DFT results

periclase (MgO), Mg-site Mn, charge +1, spin 2, about D4h symmetry, nucleus: Mg with 6 O at 2.07 to 2.12 Å, 2.99 Å from the atom with the most spin, mean of 4 alike by HSE06 → quadrupole coupling eQVzz/h of ²⁵Mg 1.17 MHz, field-gradient asymmetry η 0.60, net spin on the atom (in its Voronoi cell) 0.001 electrons, net s spin on the atom (in its PAW sphere) 0.001 electrons
ordered Hf0.5Zr0.5O2 (#7), pair made of Hf-site Mg and Hf-site Y, polar orthorhombic phase, Hf and Zr in alternate (001) planes, charge 0, spin 1/2, about C1 symmetry, nucleus: Mg with 6 O at 1.98 to 2.32 Å, part of the defect, 3.04 Å from the atom with the most spin by DD-PBE0 on HSE06 geometries (remark: a lower, rearranged state exists) → quadrupole coupling eQVzz/h of ²⁵Mg 9.42 MHz, net spin on the atom (in its Voronoi cell) 0.001 electrons